Simulation summary

amorphous InGaZnO4 of low density (5.53 g/cm³), Zn atom (bonded to 4 O and 1 H; to 5 O without the defect; 1.70 Å from the defect) at interstitial H (charge -1; as H on metal; nearest metals Zn at 1.6 Å, Zn at 1.7 Å, In at 3.2 Å, In at 3.4 Å and Zn at 3.4 Å) by DFT-r2SCAN (remark: such values missed their lab check; a learned potential made the glass; usually not the lowest form at this charge) → quadrupole coupling C_Q of ⁶⁷Zn 13.8 MHz, field-gradient asymmetry η 0.60